Computed values

[HSE06 ΔSCF on r²SCAN geometries] amorphous InGaZnO₄ generated with a cooling rate of 3 K/ps, In atom (with a share of the trapped electrons; neighbours O at 2.09, 2.13, 2.16, 2.23 and 2.38 Å; nearest metal In at 2.88 Å; 2.01 Å from the defect) at an O vacancy (charge 0; the missing O was bonded to 3 In; nearest metals In at 1.9 Å, In at 2.0 Å, In at 2.1 Å, Zn at 2.9 Å and Ga at 3.4 Å) (remark: not checked against measurements; a learned potential made the glass): In 3d core-level binding energy shift relative to the In average in the defect-free film = -0.43 eV